Simulation summary

compound & symmetry & system & method & remark & result \\
\hline
TiMoSiC3 & P3m1 & Ge substituting for C (site 1 of 6), 1 in 18 & HSE06 & - & electronic density of states near the Fermi level (within about 0.4 eV) 0.120 states/eV per atom \\
TaZr₂TiSe₈ & C2/m & tellurium-on-selenium substitution (Te(Se)) (site 1 of 4), substituted fraction x = 1/16 & HSE12 & - & electronic density of states near the Fermi level (within about 0.4 eV) 0.249 states/eV per atom \\
HgZn₂Co₃Zr₃ & Amm2 & - & WC & - & electronic density of states near the Fermi level (within about 0.4 eV) 0.820 states/eV per atom; spin polarization P close to the Fermi level -2.01 %; max. atomic spin moment ms 0.327 μB \\
PbNbTa₇ & Imm2 & - & PBEsol & doubtful: the cells may differ in a second way, such as a distortion that only some of them made, so their differences needn't come from the stated change & electronic density of states near the Fermi level (within about 0.4 eV) 0.894 states/eV per atom; ΔE_mix vs. I4/mmm Nb₈Pb and I4/mmm Ta₈Pb -0.186 meV atom⁻¹ \\